Calculated properties

HISS run on zinc-blende GaAs (F-43m), Cu on Ga's site, net spin 2 μB at charge 0 and 1 μB at charge -1 (remark: such values missed their lab check) finished: E_rel (q = 0, from the q = -1 geometry) = 0.09 eV, Huang–Rhys factor in charge state 0, starting from the geometry of charge state -1 = 5.9, effective harmonic phonon energy of the q = 0 potential energy curve in the 0/-1 configuration coordinate diagram = 14 meV, E_rel (q = -1, from the q = 0 geometry) = 0.11 eV, Huang–Rhys factor in charge state -1, starting from the geometry of charge state 0 = 6.7, effective harmonic phonon energy of the q = -1 potential energy curve in the 0/-1 configuration coordinate diagram = 15 meV
PBEsol (partly with r2SCAN force constants) + T-matrix and Boltzmann transport run on 4H-SiC (P63mc), substitutional H on the C site, 4H polytype, quasi-cubic (k) C site, charge -1, H relaxed off the site, no free-carrier scattering, averaged over directions (remark: the same calculation in r2SCAN missed its lab check on dopants that give free carriers; the defect's scattering is probably a little low; rough, as it's largely extrapolated to long waves; from a small supercell, whose images affect the defect strongly; rough, as a distortion around the defect is nearly unstable) finished: lattice part of the thermal conductivity at 300 K with 1 × 10²¹ defects per cm³ = 28.7 W m⁻¹ K⁻¹
r²SCAN run on amorphous mixed oxide of indium, gallium and zinc in the atomic proportions 1:4:1, O atom (bonded to 2 Ga and 1 Zn; 3.68 Å from the defect) at interstitial H (charge +1; as a hydroxyl; nearest metals Ga at 2.3 Å, Zn at 2.3 Å, Ga at 2.4 Å, Ga at 2.5 Å and In at 2.8 Å) (remark: not checked against measurements; a learned potential made the glass; without the cell's charged background, about 0.2 eV higher per unit of positive charge; with the core hole its sign may differ) finished: initial-state ΔBE(O 1s) vs. the O mean in the defect-free film = -0.16 eV, initial-state O 1s core-level binding energy shift relative to the same atom in the defect-free structure = 0.23 eV
HSE06 run on Ge vacancy near the interface of pseudomorphic Si on Si0.75Ge0.25(001), 7.5 Å into the Si0.75Ge0.25 from interface 1, at a site bonded to 2 Ge + 2 Si (remark: one site in one model; includes a wider rearrangement of the stack; this method missed its lab check) finished: defect level above the Si0.75Ge0.25 VBM for a change of charge from 0 to -1 with atoms frozen in the initial-state geometry = 0.64 eV, lattice relaxation energy following the vertical 0 → -1 transition = 0.15 eV, defect level above the Si0.75Ge0.25 VBM for a change of charge from -1 to 0 with atoms frozen in the initial-state geometry = 0.37 eV, lattice relaxation energy following the vertical -1 → 0 transition = 0.12 eV, configuration-coordinate difference ΔQ between the 0 and -1 charge states = 3.2 amu^½ Å
HSE06 on r2SCAN geometries run on amorphous mixed oxide of indium, gallium and zinc in the atomic proportions 2:3:1, O atom (bonded to 1 In and 2 Ga; to 1 In, 1 Ga and 1 Zn without the defect; 2.62 Å from the defect) at interstitial H (charge -1; as H on metal; nearest metals Zn at 1.6 Å, Ga at 1.7 Å, Ga at 3.2 Å, Ga at 3.5 Å and Zn at 3.6 Å) (remark: such values missed their lab check; a learned potential made the glass; usually not the lowest form at this charge) finished: C_Q(¹⁷O) = 4.92 MHz
PBEsol ΔSCF on HSE06 geometries run on SiO2 on the polar faces of 4H-SiC, C atom (bonded to 3 Si at 1.78 Å; 2.0 Å from the defect's centre; 3.2 Å into the 4H-SiC from the interface at the C face (000-1) of 4H-SiC) at a Si vacancy (charge -3; spin moment 1 μB; 3.8 Å into the 4H-SiC from the interface at the C face (000-1) of 4H-SiC) in a stack (remark: atoms' shifts narrowly missed their lab check; one small model of the interface; the mean of any spin-split line) finished: ΔEB(C 1s) relative to the mean EB inside the 4H-SiC without the defect = -2.84 eV
ωB97M-V/SMD//B3LYP-D4 run on first transition state in the aqueous cleavage of the Si-C bond of Si(OH)3-CH3 (a cluster model of a low-k organosilicate) by acid hydrolysis with H3O⁺, no further explicit waters, etchant at 1 mol/L, direct path with no adduct; at this point: H transfer finished: Si–C(leaving group) Wiberg bond index = 0.49, central Si atomic charge (IAO) = 1.94 e, IAO charge on the leaving C = -0.94 e
r2SCAN+rVV10 run on silanol-terminated SiO2(101) in the α-cristobalite structure, αOH = 4.9 OH/nm² (single silanols only), reaction O-Mn(EtCp)* + H2O → O-Mn(OH)* + EtCpH (co-reactant's ligand exchange; following O-H* + Mn(EtCp)2 → O-Mn(EtCp)* + EtCpH; the grafted Mn is bonded to one O and one OH of the surface), 1.63 nm² cell finished: Bader partial charge of the reacting manganese atom at the transition state = 1.47 e, Bader partial charge of the reacting oxygen atom at the transition state = -1.22 e, Bader partial charge of the reacting hydrogen atom at the transition state = 0.42 e
DD-PBE0 on HSE06 geometries run on alpha-Al2O3 (R-3c), substitutional Bi on the Al site, charge +1, spin 1/2, about C3 symmetry, nucleus: O with 4 Al at 1.83 to 2.00 Å, 4.2 Å from the atom with the most spin, mean of 3 alike finished: ¹⁷O hyperfine coupling (Axx + Ayy + Azz)/3 = -5.53 MHz, ¹⁷O dipolar hyperfine coupling T (A∥ = a_iso + 2T) = -1.87 MHz, Voronoi atomic spin population ρ = 0.010 electrons
RPBE//rev-vdW-DF2 run on the reaction CH3CHCC* → CH3CCC* + H* on Co/Si-terminated CoSi2(110) (remark: not checked against measurements) finished: reaction energy E_rxn, non-interacting separate adsorbates = 0.05 eV
HSE06 run on zinc-blende CdTe, Ti interstitial defect (remark: a lower state may be missing; a further charge may be stable; this method missed its lab check) finished: lowest stable net charge = 0.00 e
RPBE run on MnP-type NiSi (101) twin boundary with Cu in place of Ni, 0.99 solute atoms per nm² (remark: not checked against measurements; a lower structure may exist) finished: segregation energy at the most favourable site relative to the corresponding bulk NiSi site, negative if bound = -0.43 eV
B3LYP-D4/C-PCM run on TS2 (Si–Ge hydrolysis assisted by NH3, SiGe model cluster SiH(GeH3)2-GeH3, aqueous phase), 3 further explicit waters, etchant at 1 mol/L, direct path with no adduct; at this point: H transfer finished: Si-Ge bond distance (bond to the leaving group) = 4.099 Å, imaginary frequency magnitude = 1300 cm^-1
r2SCAN on HSE06 geometries run on wurtzite GaN, substitutional Ca on the Ga site complexed with substitutional Zn on the Ga site, charge -1, spin 1/2, about Cs symmetry, nucleus: Ga with 4 N at 1.94 to 1.95 Å, 3.35 Å from the atom with the most spin finished: CQ(⁶⁹Ga) = 3.88 MHz, Voronoi atomic spin population ρ = -0.002 electrons
harmonic transition-state theory on optB88-vdW//rev-vdW-DF2 run on the reaction HCOOH* → CHOH* + O* on Mo(110) precovered with 2.3 acac per nm², 1.75 nm² cell, acac: acetylacetonate (remark: the same calculation in rev-vdW-DF2 missed its lab check on clean surfaces' barriers; the layer has a lower arrangement that the search missed) finished: base-10 logarithm of the forward reaction rate constant in s⁻¹ at 200 °C = 12.4, base-10 logarithm of the forward reaction rate constant in s⁻¹ at 300 °C = 12.5, base-10 logarithm of the forward reaction rate constant in s⁻¹ at 400 °C = 12.6, log10 of the site-normalized backward rate constant in s⁻¹ at unit coverages, 300 °C = -0.1
r²SCAN run on a-In-Ga-O (cation ratio In:Ga = 1:2), H atom (neighbours Ga at 1.57 Å (which has 4 O); nearest O at 2.60 and 2.63 Å) at an O vacancy holding two H (charge +2; as one H on metal and a hydroxyl; the missing O was bonded to 3 Ga; nearest metals Ga at 1.8 Å, Ga at 2.3 Å, Ga at 2.7 Å, Ga at 3.0 Å and Ga at 3.0 Å) (remark: such values missed their lab check, which had only other elements; a learned potential made the glass) finished: ²H C_Q = 0.073 MHz, quadrupole asymmetry parameter η = 0.09